Crystal & Symmetry & Method & κ$_{lat}$ at room temperature from Slack's equation [W m⁻¹ K⁻¹] \\
\hline
CsZnAs & P63/mmc & Slack's formula on r²SCAN+rVV10's elastic constants & 5.9 \\
triclinic Be$_3$H$_7$Rb & P1, no. 1 & Slack's formula on r²SCAN+rVV10's elastic constants & 2.5 \\
triclinic BaBeSi$_2$Te$_6$ & P1, no. 1 & Slack's formula on r²SCAN+rVV10's elastic constants & 1.2 \\
monoclinic AcF$_6$La & P2$_1$/m, no. 11 & Slack's formula on PBEsol's elastic constants & 2.3 \\